Simulation summary

## hydroxylated monoclinic HfO2(-111), with 2.3 terminal OH and 2.3 bridging OH per nm², O atom (in C8H10O2Ru; bonded to C, and to Hf of the surface) of the adsorbed product of the step Ru(dmbd)(CO)3 → Ru(dmbd)(CO)2* + CO (dmbd = 2,3-dimethylbutadiene), coverage 0.76 per nm²
r2SCAN ΔSCF on r2SCAN+rVV10 geometries results
remark: not checked against measurements; the product may have lower forms
core-level O 1s binding-energy shift (relative to O bonded to C in gaseous Ru(dmbd)(CO)3): -1.20 eV
initial-state part of the O 1s shift (relative to O bonded to C in gaseous Ru(dmbd)(CO)3): 0.02 eV
final-state (screening) part of the O 1s shift (relative to O bonded to C in gaseous Ru(dmbd)(CO)3): -1.22 eV

## Si(001)/SiO2/HfO2 stack, O atom (bonded to 1 Si at 1.69 Å and 2 Hf at 1.99 to 2.32 Å; 2.0 Å from the defect's centre; 0.3 Å into the amorphous SiO2 from the SiO2/HfO2 interface nearest the channel's upper face) at an O vacancy (charge 0; 0.5 Å into the amorphous SiO2 from the SiO2/HfO2 interface nearest the channel's upper face) in a stack
PBEsol ΔSCF on HSE06 geometries results
remark: atoms' shifts narrowly missed their lab check; one small model of the interface; a final state kept from drawing electrons into an empty level; without the defect, a final state kept from drawing electrons into an empty level
core-level O 1s binding-energy shift (relative to the same atom without the defect): 0.47 eV
initial-state part of the O 1s shift (relative to the same atom without the defect): 0.58 eV
final-state (screening) part of the O 1s shift (relative to the same atom without the defect): -0.11 eV